First-principles data

[HSE06] diamond cubic Si (Fd-3m), interstitial N, charge 0, spin 1/2, about Cs symmetry, nucleus: Si with 1 N at 1.77 Å and 3 Si at 2.33 to 2.46 Å, 3.01 Å from the atom with the most spin (remark: the isotropic part lacks core polarization): Fermi-contact hyperfine coupling a for silicon-29 = -54.8 MHz, ²⁹Si anisotropic hyperfine parameter b (with A∥ = a + 2b) = -1.47 MHz